DFT results

Formula & Symmetry & System & Functional & Theoretical band gap [eV] & measured \\
\hline
cubic CaCd₃F₈ & Pm-3m & - & DFT-r2SCAN & 4.3 & - \\
chalcopyrite AgInS2 & I-42d & - & evGW0@r²SCAN & 1.5 & band gap 1.9 eV (chalcopyrite) \\
BeCuGaS3 & Cm & on the lattice of BeCuGaSe3 & DFT-PBEsol & 0.5 & - \\
orthorhombic Ge₂La₂ScZr & Immm & at a pressure of 4 GPa & vdW-DF2 & 0.0 & - \\
tetragonal CdHg₂MgS₄ & I-42m & - & TASK & 1.9 & - \\
monoclinic Ba₃C₈Sr & C2 & [100], [010] shear strain component = +1.8% & DFT-PBEsol & 2.1 & - \\
tetragonal Mg₂PdTi₂ & I4/mmm & - & OFR2 & 0.0 & - \\
Sr4SeTeS2 & Cmmm & - & HISS+SOC & 3.0 & - \\
NiPt5Fe2 & I4/mmm & -3.6% biaxial strain in the (001) plane, other dimensions held & r²SCAN+rVV10 & 0.0 & - \\
trigonal hafnium tungstate (HfW₂O₈) & P-3m1 & +0.8% isotropic strain within the (0001) plane & DD-r²SCANH & 6.8 & - \\
CdI2-type hafnium diselenide & - & -0.8% [11-20] uniaxial strain & HSE06+D3(BJ) & 0.7 & unstrained HfSe2 (CdI2 type, P-3m1): band gap 1.13 eV (indirect, optical absorption) \\
3R-molybdenum disulfide & - & - & DFT (LDA) & 0.7 & - \\